{"compound": "cubic Ag3AsO4", "space_group": "#218", "system": "+3% equibiaxial strain in (001)", "measured": "unstrained Ag3AsO4 (P-43n): density 6.657 g/cm³ (298 K)", "method": "r2SCAN meta-GGA", "density [g/cm³]": 6.511, "mean distance to the nearest neighbour [Å]": 1.953, "shortest distance from Ag to its first shell of neighbours [Å]": 2.339, "longest distance from Ag to its first shell of neighbours [Å]": 2.432, "strain normal to the (001) plane [%]": -3.897}
{"compound": "Nb5Ti", "space_group": "C2/m", "method": "r2SCAN meta-GGA", "density [g/cm³]": 7.942, "mean distance to the nearest neighbour [Å]": 2.789, "lattice constant a [Å]": 10.19, "lattice constant b [Å]": 3.310, "lattice constant c [Å]": 6.613, "β of the conventional cell [°]": 106.0}
{"compound": "orthorhombic Au2RhRu", "space_group": "#22", "method": "DFT (PBEsol)", "density [g/cm³]": 16.43, "mean distance to the nearest neighbour [Å]": 2.770, "mean distance from Rh to its 12 nearest neighbours [Å]": 2.775, "mean distance from Ru to its 12 nearest neighbours [Å]": 2.775}
{"compound": "Al2TaNbSe8", "space_group": "Immm", "method": "r2SCAN meta-GGA", "density [g/cm³]": 5.705, "mean distance to the nearest neighbour [Å]": 2.499, "lattice constant a [Å]": 7.260, "lattice constant b [Å]": 8.498, "lattice constant c [Å]": 9.054, "mean distance from the Se site to its 3 nearest neighbours [Å]": 2.557}
{"compound": "Re3S3SeTe2", "space_group": "Cm", "method": "r2SCAN+D3(BJ)", "density [g/cm³]": 8.700, "mean distance to the nearest neighbour [Å]": 2.449, "lattice constant a [Å]": 5.569, "lattice constant b [Å]": 10.34, "lattice constant c [Å]": 6.786, "β of the conventional cell [°]": 105.0}
{"compound": "tetragonal BeSe2Zn", "space_group": "#122", "method": "r2SCAN meta-GGA", "density [g/cm³]": 4.870, "mean distance to the nearest neighbour [Å]": 2.298, "lattice constant a [Å]": 5.436, "lattice constant c [Å]": 10.72, "mean distance from the Se site to its 2 nearest neighbours [Å]": 2.249}
{"compound": "monoclinic AlGaGeO4", "space_group": "#9", "method": "r2SCAN meta-GGA", "density [g/cm³]": 3.885, "mean distance to the nearest neighbour [Å]": 1.777, "lattice constant a [Å]": 5.022, "lattice constant b [Å]": 9.699, "lattice constant c [Å]": 8.191, "β of the conventional cell [°]": 90.05}
{"compound": "ScHfZnCd", "space_group": "P4mm", "method": "r2SCAN meta-GGA", "density [g/cm³]": 8.495, "mean distance to the nearest neighbour [Å]": 2.901, "lattice constant a [Å]": 3.285, "lattice constant c [Å]": 7.266, "mean distance from the Cd site to its 12 nearest neighbours [Å]": 3.123}
{"compound": "tetragonal HfMoTa2", "space_group": "#123", "method": "DFT (PBEsol)", "density [g/cm³]": 14.77, "mean distance to the nearest neighbour [Å]": 2.804, "lattice constant a [Å]": 3.223, "lattice constant c [Å]": 6.887, "mean distance from the Hf site to its 14 nearest neighbours [Å]": 3.112}
{"compound": "tetragonal OSb2Yb4", "space_group": "#139", "method": "DFT (PBEsol)", "density [g/cm³]": 9.521, "mean distance to the nearest neighbour [Å]": 2.610, "lattice constant a [Å]": 4.587, "lattice constant c [Å]": 15.78}
{"compound": "TaAuCo", "space_group": "P63/mmc", "method": "DFT (PBEsol)", "density [g/cm³]": 16.48, "mean distance to the nearest neighbour [Å]": 2.569, "lattice constant a [Å]": 4.383, "lattice constant c [Å]": 5.293, "mean distance from the Au site to its 14 nearest neighbours [Å]": 2.826}
{"compound": "Mg4Al3GaAs4O4", "space_group": "P1", "method": "r2SCAN meta-GGA", "density [g/cm³]": 3.804, "mean distance to the nearest neighbour [Å]": 2.050, "lattice constant a [Å]": 5.996, "lattice constant b [Å]": 6.255, "lattice constant c [Å]": 7.119, "mean distance from Ga to its nearest neighbour [Å]": 1.980}
{"compound": "orthorhombic GaMgNiRu", "space_group": "#47", "method": "r2SCAN meta-GGA", "density [g/cm³]": 7.906, "mean distance to the nearest neighbour [Å]": 2.570, "lattice constant a [Å]": 3.161, "lattice constant b [Å]": 4.053, "lattice constant c [Å]": 4.160, "mean distance from the Mg site to its 8 nearest neighbours [Å]": 2.591}
{"compound": "Cr3Si-type PtV3", "system": "ε_[110] = -1.5%, uniaxial", "method": "r2SCAN meta-GGA", "density [g/cm³]": 10.62, "mean distance to the nearest neighbour [Å]": 2.450, "shortest distance from V to its first shell of neighbours [Å]": 2.377, "longest distance from V to its first shell of neighbours [Å]": 2.947, "mean transverse strain [%]": 0.480}
{"compound": "tetragonal BaIr2Si2", "space_group": "#139", "method": "DFT (PBEsol)", "density [g/cm³]": 9.811, "mean distance to the nearest neighbour [Å]": 2.574, "lattice constant a [Å]": 4.105, "lattice constant c [Å]": 11.61, "mean distance from the Ir site to its 4 nearest neighbours [Å]": 2.375}
{"compound": "Sn5SeTe4", "space_group": "C2/m", "method": "r2SCAN meta-GGA", "density [g/cm³]": 6.285, "mean distance to the nearest neighbour [Å]": 3.108, "lattice constant a [Å]": 14.77, "lattice constant b [Å]": 4.458, "lattice constant c [Å]": 10.91, "β of the conventional cell [°]": 119.5}